Simulation summary

Q: What does r2SCAN ΔSCF give for the Ga<sub>As</sub>-Mg<sub>Ga</sub> associate in zinc-blende GaAs (charge +3, atom: Mg with 3 As at 2.74 Å and 6 Ga at 2.77 to 3.26 Å, part of the defect) (remark: such values missed their lab check, which had only other elements; one k-point can split like atoms by about 0.3 eV; the frozen core may make Mg's shifts 10 to 20% too large)?
A: The Mg 2p BE shift referenced to the magnesium-on-gallium defect with charge -1 is 2.18 eV, the Mg 2p BE shift due to initial-state effects, relative to the Mg-on-Ga defect at q = -1 is 2.39 eV and the final-state screening term in ΔE<sub>B</sub>(Mg 2p) relative to Mg_Ga(q = -1) is -0.21 eV.

Q: What does r2SCAN ΔSCF give for the Hf<sub>Si</sub>-Mg<sub>Si</sub> associate in β-Si<sub>3</sub>N<sub>4</sub> (charge -2, atom: Mg with 4 N at 1.92 to 1.98 Å, part of the defect) (remark: such values missed their lab check, which had only other elements; the frozen core may make Mg's shifts 10 to 20% too large)?
A: The Mg 2p BE shift referenced to the magnesium-on-silicon defect with charge -2 is 0.12 eV, the Mg 2p BE shift due to initial-state effects, relative to the Mg-on-Si defect at q = -2 is 0.20 eV and the final-state screening term in ΔE<sub>B</sub>(Mg 2p) relative to Mg_Si(q = -2) is -0.08 eV.